Computed values

PtLiSb in P63/mmc
functional: r2SCAN
theoretical band gap: 0.0 eV

Ge2Te3 in R-3, temperature: 300
functional: derived from AMSET without the carriers' screening of phonons (r²SCAN's bands fitted to HSE06's, with spin-orbit coupling), and from the phonons' Boltzmann equation (r²SCAN+rVV10)
peak figure of merit with electrons at 600 K for the lattice scaled from 300 K: 4.37

Sm2O2Te in I4/mmm, temperature: 300
functional: Boltzmann equation in PET-OMat, on a structure that the potential relaxed and DFT didn't
mean lattice thermal conductivity at 300 K by the Boltzmann equation in a learned potential: 8.89 W/(m K)
lattice thermal conductivity in its best direction at 300 K by the Boltzmann equation in a learned potential: 11.68 W/(m K)
lattice thermal conductivity in its worst direction at 300 K by the Boltzmann equation in a learned potential: 3.31 W/(m K)
ratio of the best direction's lattice thermal conductivity to the worst's at 300 K by the Boltzmann equation in a learned potential: 3.53
mean lattice thermal conductivity with one isotope of each element at 300 K by the Boltzmann equation in a learned potential: 9.33 W/(m K)
mean width of the phonons, as a share of their frequency, at 300 K by the Boltzmann equation in a learned potential: 1.22 %

PbMg3O(221) surface in Pm-3m
functional: r²SCAN+rVV10
surface energy: 0.9 J/m2

ZnPd3O7 in P-1
functional: r2SCAN
volume: 12 Å³/atom

CuNaO2 in C2/m
functional: r²SCAN+rVV10
shear modulus: 40 GPa
Young's modulus: 102 GPa

Cu2SiO3 in Pmmn
functional: r²SCAN+U+rVV10
net moment: 0.0 μB/atom

TaAlBa2O6 in Fm-3m
functional: HSE06
theoretical band gap: 5.2 eV